compound & symmetry & functional & remark & total magnetic moment per atom [μB per atom] \\
\hline
TlPrTe$_2$ & R$\bar{3}$m & r2SCAN meta-GGA & 4f moments left out & 0.00 \\
FeI$_3$ & C2/m & r2SCAN+U+rVV10 & - & 0.00 \\
NaWF$_6$ & Immm & r2SCAN+U & the magnetic order is undecided & 0.12 \\
SrLaTcN4 & Pnma & r2SCAN+rVV10 & - & 0.00 \\
PbSnO$_3$ & R3m & r2SCANh & - & 0.00 \\
YAcS$_3$ & Pnma & r2SCAN+rVV10 & - & 0.00 \\
AcPt$_2$Tl & Pmma & r2SCAN meta-GGA & - & 0.00 \\
Cs$_2$Ag$_2$BeP$_2$ & C2/m & HSE06 hybrid DFT & - & 0.00 \\
CsCrF$_6$ & R$\bar{3}$ & r2SCAN+U & the magnetic order is undecided & 0.12 \\
Ca$_2$FeCrO$_4$ & I4/mmm & r2SCAN meta-GGA & - & 0.00 \\
Li4Ag2Ga & C2 & r2SCAN+rVV10 & - & 0.00 \\
Cs$_2$OsO$_4$Cl$_2$ & R3m & r2SCAN+rVV10 & - & 0.00 \\